Computed values

| crystal | functional | remark | ΔE_diss(0 K) [eV] |
|---|---|---|---|
| the gas-phase dissociation InCl2(OSiH3)⁺ → InCl2⁺ + SiH3O | ωB97M-V//ωB97X-D3(BJ) | not checked against measurements; the ion is at best metastable | 1.70 |